Compound & System & Theory & Remark & Result \\
\hline
low-density a-InGaZnO4 model with ρ = 5.53 g·cm⁻³ & O atom (bonded to 1 In, 1 Ga and 2 Zn; 2.73 Å from the defect) at interstitial H (charge -1; as H on metal; nearest metals In at 2.0 Å, In at 2.0 Å, Zn at 2.4 Å, Zn at 2.9 Å and In at 3.1 Å) & DFT-r2SCAN & such values missed their lab check; a learned potential made the glass; usually not the lowest form at this charge & quadrupole coupling C_Q of ¹⁷O -2.65 MHz; field-gradient asymmetry η 0.76 \\
amorphous HfO2 with 6.7 OH/nm² & reaction [C4H9S]* + Hf(MeCp)2Me2 → Me* + [C4H9S]Hf(MeCp)2Me (Hf(MeCp)2Me2 = dimethylbis(methylcyclopentadienyl)hafnium) at a full inhibitor layer of butanethiol (bound by BuSH + OH* → C4H9S* + H2O; 3.3 per nm²), less one molecule per cell,, surface cell area 1.19 nm², p = 10 Pa & transition-state theory on optB88-vdW//r²SCAN+rVV10 & not checked against measurements; one patch of a glass that a learned potential made; with estimated vibrations & log10 of the rate constant of the reaction from the adsorbed state in s⁻¹ (250 °C) -1.7 \\